GGA-PBEsol run on In₂SMoO₈ [Cmmm, no. 65] (remark: doubtful) finished: lowest optical phonon at the zone centre (negative if imaginary) = -393.2 cm⁻¹
HSE run on Cd₅ZnS₅Te [Cm, no. 8] finished: electron effective mass = 0.13 m_e
r²SCAN run on LiLa₂C₃O₉F [P6̄m2, no. 187] (remark: without LO-TO splitting) finished: highest zone-center phonon = 1475 cm-1
HSE run on GaB2NAs2 [P3m1], at 6 GPa finished: calculated smallest direct gap = 1.019 eV